Simulation summary

According to r2SCAN-D4//ωB97X-D3(BJ), the product complex of the gas-phase ligand exchange TaBr5 + Al(N(CH3)2)3 → Ta(N(CH3)2)Br4 + Al(N(CH3)2)2Br (singlet spin state) (remark: not checked against measurements) has an enthalpy minus the summed enthalpies of the isolated reactants, all at 298 K of -192.4 kJ mol⁻¹.
At the r2SCAN-D4//ωB97X-D3(BJ) level, the reactant complex of the gas-phase abstraction Ru(CH2CHCHCH2)(PhEt) + O → Ru(cyclo[C(CH2CH2)CHCHCHCHCH])(CH2CHCHCH2) + OH (triplet; PhEt: ethylbenzene) (remark: not checked against measurements) shows an enthalpy minus the summed enthalpies of the isolated reactants, all at 298 K of -252.7 kJ mol⁻¹.
According to ωB97M-V//ωB97X-D3(BJ), the reactant complex of the gas-phase abstraction Ti(CH3CH(CH3)O)4 + H → Ti(CH3CH(CH2)O)(CH3CH(CH3)O)3 + H2 (2S+1 = 2) (remark: not checked against measurements) has an enthalpy minus the summed enthalpies of the isolated reactants, all at 298 K of 2.6 kJ mol⁻¹.
At the PW6B95-D3(BJ)//ωB97X-D3(BJ) level, the product complex of the gas-phase ligand exchange Sb(N(CH3)2)3 + Al(CH3)3 → Sb(N(CH3)2)2(CH3) + Al(N(CH3)2)(CH3)2 (singlet spin state) (remark: not checked against measurements) shows an enthalpy minus the summed enthalpies of the isolated reactants, all at 298 K of -198.1 kJ mol⁻¹.
According to PW6B95-D3(BJ)//ωB97X-D3(BJ), the product complex of the gas-phase ligand exchange PtH2(CH3)Cp + AlH3 → PtH3Cp + AlH2(CH3) (singlet spin state) (remark: not checked against measurements) has an enthalpy minus the summed enthalpies of the isolated reactants, all at 298 K of -120.6 kJ mol⁻¹.
According to PW6B95-D3(BJ)//ωB97X-D3(BJ), the association complex formed by WH3F3 and AlH3 in the gas phase before they exchange ligands to yield WH4F2 and AlH2F (singlet spin state) (remark: not checked against measurements) has an enthalpy minus the summed enthalpies of the isolated reactants, all at 298 K of -104.6 kJ mol⁻¹.
At the PW6B95-D3(BJ)//ωB97X-D3(BJ) level, the post-reaction complex of the abstraction MoI4 + SiCl3 → MoI3 + SiCl3I in the gas phase (quartet state) (remark: not checked against measurements) shows an enthalpy minus the summed enthalpies of the isolated reactants, all at 298 K of -106.2 kJ mol⁻¹.
According to PW6B95-D3(BJ)//ωB97X-D3(BJ), the product complex of the gas-phase protolysis Ir(acac)(CO)2 + PH3 → Ir(PH2)(CO)2 + Hacac (singlet; Hacac: acetylacetone (enol), acac: acetylacetonate) (remark: not checked against measurements) has an enthalpy minus the summed enthalpies of the isolated reactants, all at 298 K of 22.7 kJ mol⁻¹.
At the PW6B95-D3(BJ)//ωB97X-D3(BJ) level, the association complex formed by WO2Cl2 and Ga(CH3)3 in the gas phase before they exchange ligands to yield WO2(CH3)Cl and Ga(CH3)2Cl (singlet spin state) (remark: not checked against measurements) shows an enthalpy minus the summed enthalpies of the isolated reactants, all at 298 K of -21.4 kJ mol⁻¹.
According to PBE0-D3(BJ)//ωB97X-D3(BJ), the reactant complex of the gas-phase abstraction TaH3Cp2 + Br → TaH2Cp2 + HBr (2S+1 = 2) (remark: not checked against measurements; strong spin-orbit coupling is left out) has an enthalpy minus the summed enthalpies of the isolated reactants, all at 298 K of 3.8 kJ mol⁻¹.
At the PW6B95-D3(BJ)//ωB97X-D3(BJ) level, the reactant complex of the gas-phase protolysis W(NH2)2Cl4 + NH3 → W(NH2)3Cl3 + HCl (singlet) (remark: not checked against measurements) shows an enthalpy minus the summed enthalpies of the isolated reactants, all at 298 K of -56.0 kJ mol⁻¹.
According to PBE0-D3(BJ)//ωB97X-D3(BJ), the product complex of the gas-phase ligand exchange MoOCl3 + Zn(C2H5)2 → MoO(C2H5)Cl2 + Zn(C2H5)Cl (doublet) (remark: not checked against measurements) has an enthalpy minus the summed enthalpies of the isolated reactants, all at 298 K of -160.3 kJ mol⁻¹.
At the PW6B95-D3(BJ)//ωB97X-D3(BJ) level, the reactant complex for gas-phase abstraction from GaF3 by GeH3 to give GaF2 and GeH3F (2S+1 = 2) (remark: not checked against measurements) shows an enthalpy minus the summed enthalpies of the isolated reactants, all at 298 K of -49.2 kJ mol⁻¹.
According to PBE0-D3(BJ)//ωB97X-D3(BJ), the reactant complex (RC) of the protolysis Al(C2H5)(CH3O)2(g) + CH3OH(g) → Al(CH3O)3(g) + C2H6(g) (singlet spin state) (remark: not checked against measurements) has an enthalpy minus the summed enthalpies of the isolated reactants, all at 298 K of -87.6 kJ mol⁻¹.
According to PBE0-D3(BJ)//ωB97X-D3(BJ) (ωB97X-V for some structures), the association complex formed by ReCl5 and SiH(CH3)3 in the gas phase before they exchange ligands to yield ReHCl4 and SiCl(CH3)3 (on the triplet surface) (remark: not checked against measurements; strong spin-orbit coupling is left out) has an enthalpy minus the summed enthalpies of the isolated reactants, all at 298 K of -48.6 kJ mol⁻¹.
At the ωB97M-V//ωB97X-D3(BJ) level, an intermediate of the gas-phase ligand exchange Ru(CH3)Cp(CO)2 + AlCl3 → Ru(CH3)Cl(CO)2 + AlCpCl2 (singlet state, old and new bonds both present) (remark: not checked against measurements) shows an enthalpy minus the summed enthalpies of the isolated reactants, all at 298 K of -19.9 kJ mol⁻¹.